{"formula": "Mg₄TaO₅", "sg": "I4/m, tetragonal", "xc": "LDA+SOC", "electronic DOS in a window of about ±0.2 eV centered on the Fermi energy [states/eV per atom]": 0.483}